Computed values

DFT-PBEsol run on tetragonal Ni3IrZr2Si4 (P-4m2), neutral hydrogen interstitial (H_i), 40-atom supercell finished: density of electronic states g(E) within roughly 0.4 eV on either side of the Fermi level = 0.420 states/eV per atom
DFT-HSE06 run on trigonal TlCaSbCl6 (P312), (11-20)-oriented surface, 7.0-Å-thick slab finished: EA = 3.17 eV
LAK run on MoSi2C3 (P63mc), neutral C vacancy (next to 3 Mo and 1 Si), 48-atom cell finished: density of electronic states g(E) within roughly 0.4 eV on either side of the Fermi level = 0.304 states/eV per atom
DFT-PBEsol run on CuAl2-type In2Ag, scandium incorporated on the silver sublattice (Sc_Ag), substituted fraction x = 1/8 finished: density of electronic states g(E) within roughly 0.4 eV on either side of the Fermi level = 0.431 states/eV per atom
DFT-PBEsol run on SrGa6 (P4/mmm) finished: V/N = 20.7 Å³/atom
DFT-PBEsol run on tetragonal Ru2PuSi2 (I4/mmm), (100)-oriented surface, 4.1-Å-thick slab finished: magnetization M = 0.97 Bohr magnetons per atom
DFT-PBEsol run on orthorhombic molybdenum borocarbide (Cmcm), (100)-oriented surface, 7.7-Å-thick slab finished: E_surf = 3.48 J m-2
HSE12s run on rhombohedral Ag5Pt3 (R-3m), copper incorporated on the silver sublattice (Cu_Ag) (site 1 of 3), substituted fraction x = 1/20 finished: density of electronic states g(E) within roughly 0.4 eV on either side of the Fermi level = 0.290 states/eV per atom
vdW-DF run on In5Al3P7As (R3m), neutral In vacancy (site 2 of 5), 64-atom cell (remark: doubtful) finished: total spin moment ms of the cell = 1.089 μ_B
r2SCAN+SOC run on Y3Ag3Al7Ge (Cm), close pair (remark: doubtful: it includes the strain energy of another functional's geometry) finished: pair interaction energy (negative = attractive) = 0.063 eV
DFT-HSE06 run on Pt5Ta, film, in (110) orientation,, ~14 Å thick ({311} of the parent cubic lattice), outermost Pt replaced by Pd finished: calculated bandgap energy = 0.00 eV
DFT-HSE06 run on tetragonal Ni7HfAs2 (I4/mmm), neutral missing arsenic atom (V_As), 50-atom cell, chemical potentials of the pure elements (remark: doubtful: it includes the strain energy of another functional's geometry) finished: ΔEf = 2.53 eV
r2SCAN+rVV10 run on graphite (carbon) (P6_3/mmc), substitutional cobalt atom (Co_C) (site 1 of 2), with 3.57% cobalt (remark: doubtful: the moment doesn't fit the electron count, so bands are partly filled on this k-mesh) finished: total spin moment ms of the cell = 0.876 μ_B, max. atomic spin moment ms = 0.234 μ_B
HSEsol run on monoclinic In4ZnCdO8 (C2/m), neutral oxygen interstitial (O_i), 28-atom supercell finished: calculated maximum gap around the Fermi energy = 1.790 eV, calculated energy separation between the highest filled and lowest empty states = 1.790 eV
DFT-HSE06 run on tetragonal ZrHf4C2N3 (I4mm), (110)-oriented surface, 6.8-Å-thick slab (remark: doubtful: it includes the strain energy of another functional's geometry) finished: E_surf = 1.61 J m-2
DFT-HSE06 run on trigonal Cu2UP2 (P-3m1), (11-20)-oriented surface, 7.7-Å-thick slab (remark: doubtful) finished: EA = 3.58 eV
DFT-r2SCAN run on orthorhombic PtIrRuMo3 (Amm2), neutral antisite ruthenium on the platinum sublattice (Ru_Pt) (site 1 of 2), 36-atom supercell finished: density of electronic states g(E) within roughly 0.4 eV on either side of the Fermi level = 0.781 states/eV per atom
DFT-r2SCAN run on monoclinic Sn6CuAu7Pd2 (Pm) (remark: doubtful: the cells may differ in a second way, such as a distortion that only some of them made, so their differences needn't come from the stated change) finished: lattice parameter a = 7.890 Å, cell length b = 4.356 Å, unit-cell edge length c = 9.658 Å
rev-vdW-DF2 run on tetragonal AgMgSr (P4/nmm), (100)-oriented surface, 11.3-Å-thick slab finished: density of electronic states g(E) within roughly 0.2 eV on either side of the Fermi level = 0.630 states/eV per atom
PET-OMAD-S (machine-learned potential) run on tetragonal RhTa2 (I4/mcm) finished: stiffness matrix element C44 = 58.61 GPa, Hill-averaged Poisson ratio = 0.385, longitudinal sound velocity vl (polycrystalline) = 4.343 km/s, isotropic aggregate VS = 1.879 km/s, Debye temperature from elastic wave velocities = 247.6 K
DFT-r2SCAN run on Sc4Zr5 (I4/mmm), (100) surface, 9.5 Å film finished: density of electronic states g(E) within roughly 0.2 eV on either side of the Fermi level = 1.369 states/eV per atom
r2SCAN+rVV10 run on orthorhombic FeNa2Se2 (Ibam), gallium incorporated on the iron sublattice (Ga_Fe), substituted fraction x = 1/6 (remark: not the ground state) finished: calculated maximum gap around the Fermi energy = 0.729 eV, calculated energy separation between the highest filled and lowest empty states = 0.729 eV
DFT-PBEsol run on trigonal Al3Cu2Ag3 (P3m1), neutral antisite copper on the aluminum sublattice (Cu_Al) (next to 3 Ag and 9 Al), 32-atom cell, chemical potentials of the pure elements finished: ΔEf = -0.17 eV
DFT-r2SCAN run on tetragonal Cu5Pd2Rh (I4/mmm), (100)-oriented surface, 3.8-Å-thick slab finished: E_surf = 1.79 J m-2